Calculated properties

Compound  Space group  System  Functional  Remark  Result  expt.
Zr2TiSnN4Cl4  Fmm2  sheet, 1 layer  DFT-LDA  doubtful: it includes the strain energy of another functional's geometry  E_form -1.68 eV/atom  -
KLaHf₂O₆(1 0 0)  I4̄2m  11.4 Å slab  HSE06 hybrid DFT  -  IP 6.86 eV  -
ordered In₀.₄Al₀.₆As  C2  -  DFT (PBEsol)  -  effective mass of electrons 0.07 m₀  -
Pt₃Se₄Te₂  P3m1  two-dimensional crystal, 2-layer stack  DFT-LDA  doubtful  density of electronic states g(E) within roughly 0.2 eV on either side of the Fermi level 0.287 states/eV per atom  -
InGaMgO₄(112̄0)  R3m  5.0 Å slab  DFT (PBE)  -  IP 5.85 eV  -
ordered In₀.₅Al₀.₅N  Pmn2₁  -  MACE-MPA-0+D3(BJ) (machine-learned potential)  -  Voigt–Reuss–Hill shear modulus 71.68 GPa; VRH Young's modulus 185.0 GPa  -
ordered Sn₀.₅Ge₀.₂₅Si₀.₂₅  R3m  -  PBE+D3(BJ)  doubtful: it includes the strain energy of another functional's geometry  E_form 0.19 eV/atom  -
TaNb₃C₂N₂  Pmm2  N-site O (O_{N}) (next to 6 Nb), doped with 12.5% oxygen  r2SCAN meta-GGA  -  lattice parameter a 2.870 Å; unit cell dimension b 6.013 Å; c-axis lattice parameter 5.182 Å; average distance from the impurity site to the 6 nearest atoms 2.280 Å; relative change in mean atomic volume 0.044 %  -
Pt₂Al₃(101̄0)  P3̄m1  3.6 Å slab  DFT-LDA  doubtful: it includes the strain energy of another functional's geometry  surface energy σ 2.39 J/m²  -
VNbN2  P-6m2  (11-20) surface, 4.3 Å film  DFT (PBEsol)  -  calculated band-gap energy 0.00 eV  -
Al₅GaSb₂As₄  P3m1  -  optB88-vdW  doubtful: the gap is so narrow that the bands may be inverted  directional harmonic mean hole mass ⟨1/mh*⟩⁻¹ 0.180 m₀  -
zinc blende GaP(1 1 0)  -  15.4 Å slab  RPBE  doubtful: it includes the strain energy of another functional's geometry  surface energy σ 0.66 J/m²  surface energy 1.9 J/m² (zinc-blende, (110) face)
MgAgAs-type YAuPb  -  neutral Y on the Pb site (Y_{Pb}), supercell size: 24 atoms  WC  doubtful  density of electronic states g(E) within roughly 0.4 eV on either side of the Fermi level 0.287 states/eV per atom  -
MnP-type PdSi(0 1 0)  -  13.8 Å slab  DFT (PBE)  -  calculated band-gap energy 0.00 eV  bulk PdSi (B31, Pnma): band gap 0 eV (a metal, no gap)
NiCo₂SiGe  P6̄m2  Ni-site Fe (Fe_{Ni}), ε_biaxial = +1.5%, strain plane (0001) in the ordered-cell basis, doping level 1/6  DFT (PBE)  -  ΔE_sub 0.33 eV  -
skutterudite CoAs₃  -  neutral interstitial Co (Coᵢ), supercell size: 32 atoms  r2SCAN meta-GGA  -  calculated E_LUMO − E_HOMO 0.038 eV  -